indium monotelluride (P63/mmc), phosphorus dopant on a tellurium site, 1 in 16
functional: r2SCAN+D3(BJ)
remark: doubtful: the moment doesn't fit the electron count, so bands are partly filled on this k-mesh
net μ_spin per cell: 0.556 μB
largest on-site spin moment: 0.064 μB

niobium iridium germanide NbIrGe (Pnma), (001) slab, 14.9 Å film
functional: PET-OMAD-S (machine-learned potential)
surface energy γ: 2.45 J/m^2

TiCo2Mn intermetallic (Fm-3m)
functional: revPBE
remark: doubtful
electronic density of states near the Fermi level (within about 0.2 eV): 0.445 states/eV per atom
near-EF spin polarization: 52.87 %

Al2AsSb (P3m1), (11-20) slab, 10.4 Å film
functional: MS2
remark: doubtful: it includes the strain energy of another functional's geometry
surface energy γ: 0.63 J/m^2

AuCuSn2 intermetallic (P-3m1), (10-10) slab, 11.0 Å film
functional: PBE
remark: doubtful: it includes the strain energy of another functional's geometry
surface energy γ: 0.67 J/m^2

TiC, (001) film, about 9 Å thick
functional: r²SCAN
electronic density of states near the Fermi level (within about 0.2 eV): 0.153 states/eV per atom

Co3NiSi8 (I4/mmm), neutral Si interstitial, 24-atom cell, from the pure elements
functional: PBEsol
defect formation energy: 3.01 eV

Nb3MoCo2 (Fmm2), (110) surface, 4.2 Å film
functional: PBEsol
computed bandgap: 0.00 eV

marcasite-type RuSb2 (Pnnm), (010) surface, 6.7 Å film
functional: r²SCAN
E_vac − EF: 4.85 eV

molybdenum tungsten oxide MoWO6 (P4mm), under +1.5% of biaxial strain in the (001) plane
functional: r²SCAN
computed largest gap near EF: 0.447 eV
computed E_LUMO − E_HOMO: 0.447 eV

Cu2NI (C2)
functional: PBEsol
smallest interatomic separation: 1.835 Å

Si2CGe (Pmn21), B substituting for C, 25% B
functional: PBE
lattice parameter a: 3.384 Å
b-axis lattice constant: 7.228 Å
lattice constant c: 5.063 Å
mean distance between the dopant and its 4 nearest neighbours: 2.004 Å
change in average atomic volume: 1.799 %